DFT results

monoclinic As2BrIW2 in Pm / r²SCAN+D3(BJ) / mean interatomic distance between iodine and its 3 nearest neighbouring atoms 2.783 Å / mean interatomic distance between bromine and its 3 nearest neighbouring atoms 2.602 Å